Hf<sub>2</sub>SnH [I4/mcm, #140]
functional: DFT (PBEsol)
formation energy per atom: -0.5 eV/atom

YPtAs [P6<sub>3</sub>/mmc, #194]
functional: DFT (r2SCAN)
formation energy per atom: -1.4 eV/atom